First-principles data

formula  space group  functional  formation energy [eV per atom]  lab value
CuMoO₄  #11  r2SCAN+rVV10  -1.6  CuMoO4 (P-1): formation enthalpy -225 kcal/mol (298 K)